[r2SCAN with semicore states] non-crystalline In–Ga–Zn oxide with [In]:[Ga]:[Zn] = 1:1:2, O atom (bonded to 1 Ga and 3 Zn at 1.88 to 2.14 Å), quenched structure 7, no defects (remark: such values missed their lab check; a learned potential made the glass): ¹⁷O NMR quadrupolar coupling parameter C_Q = -3.17 MHz
[r2SCAN with semicore states] amorphous In-Ga-Zn oxide (In:Ga:Zn = 2:1:3), O atom (bonded to 2 Ga and 2 Zn at 1.84 to 2.14 Å), defect-free, quenched sample 7 (remark: such values missed their lab check; a learned potential made the glass; the sign means little, as η is near 1): ¹⁷O NMR quadrupolar coupling parameter C_Q = -2.74 MHz
[LAK on r2SCAN geometries] amorphous gallium-zinc oxide (1:2 Ga:Zn), O atom (bonded to 2 Ga and 2 Zn; 2.69 Å from the defect) at an O vacancy (charge +2; the missing O was bonded to 1 Ga and 3 Zn; nearest metals Zn at 2.1 Å, Ga at 2.3 Å, Zn at 2.5 Å, Zn at 2.7 Å and Zn at 2.9 Å) (remark: such values missed their lab check; a learned potential made the glass; includes a lasting rearrangement of the glass): ¹⁷O NMR quadrupolar coupling parameter C_Q = 1.69 MHz
[r²SCAN] amorphous gallium-zinc oxide (2:1 Ga:Zn), O atom (bonded to 2 Ga and 1 Zn; 3.79 Å from the defect) at interstitial H (charge -1; as a hydroxyl; nearest metals Ga at 2.4 Å, Ga at 2.6 Å, Ga at 2.9 Å, Zn at 3.0 Å and Ga at 3.1 Å) (remark: such values missed their lab check; a learned potential made the glass; metals trap two of the electrons): ¹⁷O NMR quadrupolar coupling parameter C_Q = 5.26 MHz, electric field gradient asymmetry parameter = 0.66
[LAK on r2SCAN geometries] amorphous indium-gallium oxide (1:1 In:Ga), O atom (bonded to 1 In and 3 Ga at 1.94 to 2.18 Å), quenched structure 6, no defects (remark: such values missed their lab check; a learned potential made the glass): ¹⁷O NMR quadrupolar coupling parameter C_Q = 2.14 MHz
[LAK on r2SCAN geometries] amorphous indium-zinc oxide (1:1 In:Zn), O atom (bonded to 3 In and 1 Zn; 2.99 Å from the defect) at an O vacancy holding two H (charge 0; as two H on metals; the missing O was bonded to 2 In and 2 Zn; nearest metals Zn at 2.0 Å, In at 2.1 Å, Zn at 2.5 Å, In at 2.7 Å and In at 3.4 Å) (remark: such values missed their lab check; a learned potential made the glass; the structure isn't a minimum in HSE06): ¹⁷O NMR quadrupolar coupling parameter C_Q = 3.29 MHz
[r2SCAN with semicore states] amorphous In-Ga oxide (In:Ga = 2:1), O atom (bonded to 1 In and 2 Ga at 1.84 to 2.26 Å), defect-free, quenched sample 5 (remark: such values missed their lab check; a learned potential made the glass): ¹⁷O NMR quadrupolar coupling parameter C_Q = 4.22 MHz
[r2SCAN with semicore states] amorphous indium-gallium oxide (1:5 In:Ga), O atom (bonded to 3 Ga at 1.84 to 1.87 Å), quenched structure 6, no defects (remark: such values missed their lab check; a learned potential made the glass): ¹⁷O NMR quadrupolar coupling parameter C_Q = 4.88 MHz
[r²SCAN] amorphous indium-zinc oxide (1:3 In:Zn), O atom (bonded to 1 In and 3 Zn; 3.85 Å from the defect) at interstitial H (charge -1; as H on metal; nearest metals Zn at 1.6 Å, Zn at 1.7 Å, Zn at 2.8 Å, Zn at 3.1 Å and Zn at 3.2 Å) (remark: such values missed their lab check; a learned potential made the glass; usually not the lowest form at this charge; includes a lasting rearrangement of the glass): ¹⁷O NMR quadrupolar coupling parameter C_Q = 2.01 MHz, electric field gradient asymmetry parameter = 0.88
[LAK on r2SCAN geometries] amorphous indium-gallium oxide (1:2 In:Ga), O atom (bonded to 2 In and 1 Ga; 3.36 Å from the defect) at an O vacancy (charge 0; the missing O was bonded to 3 In and 1 Ga; nearest metals In at 1.7 Å, Ga at 2.1 Å, In at 2.3 Å, In at 2.4 Å and Ga at 3.0 Å) (remark: such values missed their lab check; a learned potential made the glass): ¹⁷O NMR quadrupolar coupling parameter C_Q = 3.22 MHz
[HSE06 on r2SCAN geometries] amorphous In-Ga-Zn oxide (In:Ga:Zn = 2:1:2), O atom (bonded to 1 In, 1 Ga and 1 Zn; to 1 In, 1 Ga and 2 Zn without the defect; 2.46 Å from the defect) at an O vacancy holding two H (charge 0; as two H on metals; the missing O was bonded to 2 In and 1 Zn; nearest metals Zn at 2.0 Å, In at 2.1 Å, Zn at 2.9 Å, In at 3.1 Å and Zn at 3.4 Å) (remark: such values missed their lab check; a learned potential made the glass; includes a lasting rearrangement of the glass): ¹⁷O NMR quadrupolar coupling parameter C_Q = 5.90 MHz
[r²SCAN] In2O3 (amorphous), O atom (bonded to 3 In; 3.36 Å from the defect) at interstitial H (charge +1; as a hydroxyl; nearest metals In at 2.4 Å, In at 2.7 Å, In at 2.8 Å, In at 2.9 Å and In at 3.7 Å) (remark: such values missed their lab check; a learned potential made the glass): ¹⁷O NMR quadrupolar coupling parameter C_Q = 3.64 MHz, electric field gradient asymmetry parameter = 0.30